| crystal | space group | functional | energy relative to the composition-weighted average of Rb₂Ra₂O₃ and Rb₂Ra₂S₃ in their C2/m forms [meV atom⁻¹] |
|---|---|---|---|
| Rb2Ra2SO2 | C2/m | r2SCANh | -8.386 |